Calculated properties

At the PBEsol level, Si: the Si(001) surface with 1 P and 2 H added, and 2 Si removed, structure 0fdbfa shows an energy change from the start of 0.05 eV.

According to PBEsol, HfO2: polar orthorhombic HfO2 with 2 Si and 2 H added, and 2 Hf removed, structure a02903 has an energy change from the start of -2.27 eV.